First-principles data

## Y6PAs5 (C2/m), Sr substituting for Y (site 1 of 2), 1 in 18
MACE-MPA-0 (machine-learned potential) results
substitution energy: 1.52 eV

## Ba2IrGaN (P4/mmm), Cs substituting for Ba, 1 in 12
r²SCAN results
substitution energy: 1.82 eV

## Ga₅Mg(110) (C2/m), 7.3 Å thin film
LDA results
N(E) within ~0.2 eV of EF: 0.288 states/eV per atom

## TiSnO₃ (P1̄), Pb substitutional on Sn, 1 in every 6 substituted
r2SCAN+rVV10 results
substitution energy: -0.12 eV

## MgTe₂(010) (Pnnm), 7.0 Å thin film
GGA-PBEsol results
CBM depth below vacuum: 4.14 eV

## Cu₃CoSc₄ (P4/mmm), Zn substitutional on Cu (site 1 of 2), 1 in every 12 substituted
r²SCAN results
remark: doubtful
total spin moment per cell: 2.441 Bohr magnetons

## Hf2TaGe6 (C222), (001) surface, 20.7 Å film
r2SCAN+SOC results
vacuum work function: 3.87 eV

## Cs2NaCrF6 (Fm-3m), (110) surface, 12.2 Å film
LDA+U results
CBM depth below vacuum: 2.83 eV

## TiCu₂Te₃, I substitutional on Te (next to 3 Cu and 2 Ti) in a sheet, 16.7% I-doped
r²SCAN results
a-axis length: 3.901 Å
unit-cell parameter b: 11.26 Å
thickness between the outermost atoms: 3.788 Å
avg. dopant–NN distance (5 neighbors): 2.852 Å
per-atom area change ΔA/A0: 1.081 %

## Mo₃Nb (Fm3̄m)
r²SCAN results
average volume per atom: 16.1 A^3/atom

## Mg2Ga (P63/mmc), (0001) surface, 21.6 Å film
HSE results
calculated Eg: 0.00 eV

## VCsSSe₂ (P1̄)
r2SCAN+rVV10 results
remark: doubtful: it includes the strain energy of another functional's geometry
ΔHf: -1.15 eV per atom

## MnCaP₂O₇ (P1̄)
LDA results
largest local spin magnetic moment μ_spin: 4.822 Bohr magnetons

## TiBaO₃ (Amm2)
DD-RSH-CAM results
calculated largest energy gap near the Fermi level: 4.695 eV
calculated energy gap between occupied and unoccupied states: 4.695 eV
observed: TiBaO3 (tetragonal, P4mm): band gap = 3.3 eV

## Ir₃Ru(110) (P4/mmm), 7.6 Å thin film
HSE results
remark: doubtful: it includes the strain energy of another functional's geometry
γ_surf: 3.51 J/m²

## PbSnZn₄Ge₂As₈ (C2)
GGA-PBEsol results
ΔE_mix vs. I4̄ Zn₂SnGeAs₄ and I4̄ Zn₂PbGeAs₄: 0.583 meV/atom

## In₄As₃Sb (I4̄2m), Si substitutional on As (site 2 of 2), 1 in every 12 substituted
HSE results
remark: doubtful: it includes the strain energy of another functional's geometry
substitution energy: 1.90 eV

## Cu₄Y (Fmmm)
BLYP results
N(E) within ~0.4 eV of EF: 0.447 states/eV per atom

## In₂NiY₆ (P6̄2m), neutral Y self-interstitial, pure-element reservoirs, 27-atom supercell
vdW-DF3-opt1 results
remark: doubtful: it includes the strain energy of another functional's geometry
formation enthalpy: 1.40 eV

## Pt2Cu3Al4 (P2/m), Zn substituting for Cu (next to 5 Al, 2 Cu and 3 Pt), 1 in 12
r²SCAN results
substitution energy: 0.24 eV

## Ti₃O₄ (Fmmm)
HSE results
N(E) within ~0.4 eV of EF: 0.228 states/eV per atom

## Ta₂Se (P4/nmm), Ga substitutional on Ta (14-fold site), 1 in every 16 substituted
HSE12s+SOC results
N(E) within ~0.4 eV of EF: 0.418 states/eV per atom

## Cu2ZnSiS4 (Pmn21)
LC-ωPBE results
calculated largest energy gap near the Fermi level: 7.796 eV
calculated energy gap between occupied and unoccupied states: 7.796 eV
observed: band gap = 2.97 eV (wurtz-stannite, 300 K, indirect)

## MgCd4Se2Te3 (R3m), (11-20) surface, 8.9 Å film
HSE results
calculated Eg^dir: 2.280 eV